DFT results

According to DFT (r2SCAN), the (010) surface of KSr2RuO5 (space group Immm) (9.1 Å film) (remark: not the ground state) has a mean nearest-neighbour distance of 2.130 angstrom, a separation of the film's two opposite outermost atomic planes of 8.557 angstrom and a shortest interatomic distance of 1.877 angstrom.